Crystal	Symmetry	Functional	Stiffness matrix element C46 [GPa]
monoclinic Sc8PdAg2	C2/m	r2SCAN meta-GGA	0.3